Computed values

crystal; symmetry; functional; result
ReTe2 (rhenium ditelluride); P-1; r2SCAN+rVV10; "effective mass of electrons in the layer plane 0.86 m0; conduction-band density-of-states effective mass 1.8 m0; NC (300 K) 6e+19 cm^-3; E_CB2 − E_CB1 0.26 eV; hole eff. mass 0.69 m0; in-plane hole mass 0.96 m0"
Ba3WN4; Pnma; r2SCAN; energy separation between the two highest valence bands 0.00 eV
CaZnMn3Si5O15; P-1; r2SCAN+U; "B/G 2.07; vl 6.99 km/s; transverse sound velocity 3.79 km/s; mean acoustic wave velocity 4.23 km/s; Debye temperature (ΘD) 555 K; lower limit of lattice thermal conductivity 1.6 W/(m·K)"
K3NpCl7; Cm; r2SCAN+U; magnetic moment 0.27 μB/atom
Rh2ZnB; Cmcm; r2SCAN; ΔHf -0.48 eV per atom
Ba2Pt6ZnSi; R-3m; r2SCAN; "number of 3p electrons per silicon atom in filled states 2.9; DOS-weighted average of E − EF over occupied Si 3p states -4.33 eV"
SrInAl; Pnma; r2SCAN; "unscreened plasma frequency 2.56 eV; Fermi-surface rms average of vF 5.68 ×10⁵ m/s; ρ·λ 46.0 ×10⁻¹⁶ Ω m²; minimum plasma energy ħω_p 2.07 eV; maximum Drude plasma frequency 3.16 eV; ρλ product along the best axis 32.9 ×10⁻¹⁶ Ω m²"
Hf5CoSn3; P63/mcm; r2SCAN; m(Co) 1.35 μ_B